DFT results

r2SCAN predicts that the (100) facet of CoNi (space group Pmma) has a work function φ of 5.0 eV.

r²SCAN+rVV10 predicts that the (11-22) facet of cobalt(II) telluride (space group P6<sub>3</sub>/mmc) has a work function φ of 4.7 eV.

PBEsol predicts that the (10-10) facet of CHf<sub>6</sub>N<sub>2</sub> (space group P-31m) has a work function φ of 3.2 eV.

r2SCAN predicts that the (120) facet of Ge<sub>4</sub>Zr<sub>5</sub> (space group Pnma) has a work function φ of 3.7 eV.

PBEsol gives the (131) facet of C49 hafnium disilicide (space group Cmcm) a work function φ of 4.4 eV. As measured, HfSi2 (Cmcm) has a work function of 4.51 eV (298 K).

r2SCAN predicts that the (11-20) facet of P<sub>6</sub>Ta<sub>5</sub> (space group P6<sub>3</sub>/mcm) has a work function φ of 4.1 eV.

r2SCAN predicts that the (11-20) facet of Sb<sub>3</sub>SnZr<sub>5</sub> (space group P6<sub>3</sub>/mcm) has a work function φ of 3.7 eV.

r2SCAN gives the (001) facet of La<sub>3</sub>N<sub>2</sub>Sb (space group Pmmn) a work function φ of 2.4 eV.

r²SCAN+D4 predicts that the (01-15) facet of Ge<sub>3</sub>Te<sub>4</sub> (space group R-3m) has a work function φ of 4.6 eV.

r2SCAN predicts that the (10-13) facet of Ge<sub>2</sub>LaPt<sub>2</sub>Sc (space group P-3m1) has a work function φ of 3.3 eV.

r2SCAN gives the (121) facet of AlHo<sub>2</sub>Si<sub>2</sub> (space group Immm) a work function φ of 3.5 eV.

r²SCAN+rVV10 predicts that the (0001) facet of Cd<sub>3</sub>Sc (space group P6<sub>3</sub>/mmc) has a work function φ of 4.0 eV.

r2SCAN predicts that the (011) facet of CuIr<sub>2</sub>Tb<sub>2</sub> (space group Immm) has a work function φ of 4.0 eV.

r2SCAN gives the (017) facet of La<sub>3</sub>Ni<sub>4</sub>P<sub>4</sub> (space group Immm) (without spin polarization) a work function φ of 3.6 eV.

r²SCAN+rVV10 predicts that the (013) facet of CuSnZr (space group Pnma) has a work function φ of 4.3 eV.

PBEsol gives the (331) facet of AlFe<sub>2</sub>V (space group Fm-3m) (without spin polarization) a work function φ of 4.4 eV.

r2SCAN predicts that the (30-31) facet of AgGeLu (space group P-62m) has a work function φ of 4.0 eV.

PBEsol predicts that the (012) facet of Au<sub>3</sub>Yb (space group Pmmn) has a work function φ of 4.7 eV.

r2SCAN gives the (100) facet of Ca<sub>6</sub>Pd<sub>5</sub> (space group Immm) a work function φ of 2.9 eV.

r2SCAN gives the (221) surface of Mo6GaGe (space group Pm-3) a work function φ of 4.2 eV.

r2SCAN predicts that the (0001) facet of Cu<sub>3</sub>Ga (space group P6<sub>3</sub>/mmc) has a work function φ of 4.9 eV.

r²SCAN+rVV10 gives the (010) surface of HfGe2 (space group Cmcm) a work function φ of 4.3 eV.

r²SCAN+rVV10 predicts that the (001) surface of SmCo4Sn6 (space group I-42m) has a work function φ of 4.5 eV.

r2SCAN gives the (116) surface of GdNi2Ge2 (space group I4/mmm) a work function φ of 4.0 eV.